monoclinic zirconium platinum germanide ZrPt3Ge4 (Pm) was studied in r2SCAN, where its average first-shell bond length around the Pt site equals 2.782 Å.
Within PBEsol, Zr2Pt7 (C2/m) is found to have an average first-shell bond length around the Pt site of 2.791 Å.
monoclinic Pt2NiCu2Al5 intermetallic (Cm) was studied in r2SCAN, where its average first-shell bond length around the Pt site equals 2.674 Å.
monoclinic barium platinum bismuth antimonide BaPt2BiSb (P2_1/m) was studied in r2SCAN, where its average first-shell bond length around the Pt site equals 2.828 Å.